Calculated properties

* Ga4In2P5As in P3m1, Pb_Ga (site 2 of 4), 1 in 16: HSE06 theoretical widest gap near the Fermi level 0.419 eV, theoretical gap between filled and empty levels 0.000 eV
* magnesium metavanadate (MgV2O6) in C2/c, (001) surface, 10.8 Å film: PBEsol+U electron affinity 5.1 eV
* B20 PtAl in P213, V substituting for Pt, 1 in 16: MACE-MPA-0 (machine-learned potential) substitution energy 2.0 eV
* Sr3SeTeS in C2/m: LDA (remark: doubtful) electron effective mass 0.39 m_e
* CsRbOsO4 in I-4, (100) surface, 13.2 Å film: r2SCAN ionization potential 4.6 eV
* Fe2GdB2(101) in I4/mmm, 6.7 Å film: PBEsol density of states within about 0.2 eV of the Fermi level 0.516 states/eV per atom, spin polarisation near the Fermi level -20.09 %, largest spin moment on one atom 6.898 μB
* rubidium calcium chloride (RbCaCl3) in P4/mbm: PBEsol formation energy -2.3 eV/atom
* Co2PdPtNi5 in Cm: HSE06 (remark: doubtful: the cell isn't fully relaxed) density of states within about 0.4 eV of the Fermi level 0.308 states/eV per atom, spin polarisation near the Fermi level -29.09 %, largest spin moment on one atom 2.426 μB, energy of mixing from Co2Pt2Ni5 and Co2Pd2Ni5 in the C2/m structure 13.13 meV/atom
* Hf2ScN3(11-20) in P-3m1, 9.5 Å film: PBEsol surface energy 3.1 J/m2
* NaGeBiTe3 in P3m1, (11-20) surface, 8.6 Å film: PBEsol ionization potential 4.6 eV
* NaK4At5(11-20) in R-3m, 7.5 Å film: HSE06 surface energy 0.2 J/m2
* Hf4C2SbAs in P-6m2, (11-20) surface, 8.4 Å film: HSE06 (remark: doubtful: it includes the strain energy of another functional's geometry) surface energy 2.0 J/m2